Formula; Symmetry; Case; Theory; Remark; Result
m-hafnium(IV) oxide; -; N_O center, C1-symmetric defect at the 3-fold O site, q = +2; r2SCAN meta-GGA; -; "N–O bond length at the defect 1.405 Å; total spin magnetic moment 1 μB"
ordered Hf0.5Zr0.5O2; #7; N_O center, polar o-phase, alternating Hf/Zr (001) layers, q = +1, 3-coordinate O site, defect point group C1; r2SCAN meta-GGA; -; "N–O bond length at the defect 1.544 Å; total spin magnetic moment 0 μB"
InGaZnO4 (indium gallium zinc oxide); #10; N_O-Li_Zn complex, Ga and Zn arranged in rows, defect of C1 symmetry in the +3 charge state; RPBE at r2SCAN's lattice; further local modes may be missing; "smallest bond length r(N–O) at the defect centre 1.337 Å; mean Li–O distance (defect Li to 2 O neighbours) 1.800 Å"
α-quartz SiO2; P3221; N on O's site next to Zr on Si's site, charge +2, C1 symmetry; PBEsol at r2SCAN's lattice; -; N–O bond length at the defect 1.322 Å
gaseous nitrosyl fluoride (FNO); -; N atom (bonded to O and F), isolated molecule; r2SCAN+rVV10; -; "bond length d(N-O) 1.13 Å; bond length d(N-F) 1.54 Å"
bare Cu(111); -; "N atom (in NO; bonded to O, and to 3 Cu of the surface) of reacted FNO (split into F (on Cu) and NO (on Cu)), coverage 1.14 per nm²"; r2SCAN+rVV10; other products may be lower; "bond length d(N-O) 1.20 Å; distance from N to the nearest surface Cu atom 1.96 Å; maximum N–Cu bond distance to the substrate 2.00 Å; z − z(top heavy atom of the adsorbate-free surface) 1.3 Å"
CoSi2(111) without adsorbates, its outer trilayer consisting of one Co plane between two Si planes; -; N atom (bonded to O, and to 2 Si and Co of the surface) of intact adsorbed NO, 0.91 nm⁻² coverage; r2SCAN+rVV10; -; "bond length d(N-O) 1.43 Å; bond length between adsorbate N and surface Si 1.91 Å; bond length between adsorbate N and surface Co 1.93 Å; z − z(top heavy atom of the adsorbate-free surface) 0.6 Å"
bixbyite In2O3; Ia-3; interstitial N, charge +1, C1 symmetry; r2SCAN meta-GGA; -; "N–O bond length at the defect 1.251 Å; total spin magnetic moment 2 μB"
clean C54-TiSi2(001) slab; -; N atom (bonded to O and N, and to Si and Ti of the surface) of intact adsorbed N2O, 0.64 nm⁻² coverage; r2SCAN+rVV10; "the thin slab distorts; the surface is metastable, as it has a lower form; at best metastable, as a reacted form is lower"; "bond length d(N-O) 1.38 Å; N–N bond length 1.42 Å; bond length between adsorbate N and surface Si 1.78 Å; bond length between adsorbate N and surface Ti 2.12 Å; z − z(top heavy atom of the adsorbate-free surface) 1.0 Å"
cubic scandium sesquioxide; -; N_O-Mg_Sc complex, charge state +2, C1 symmetry; r2SCAN meta-GGA; -; "N–O bond length at the defect 1.267 Å; mean Mg–O distance (defect Mg to 4 O neighbours) 2.010 Å; total spin magnetic moment 2 μB"
monoclinic zirconium(IV) oxide; -; N_O-Cl_O complex, C1-symmetric defect at the 3-fold O site, q = +3; HSE06 at r2SCAN's lattice; -; N–O bond length at the defect 1.366 Å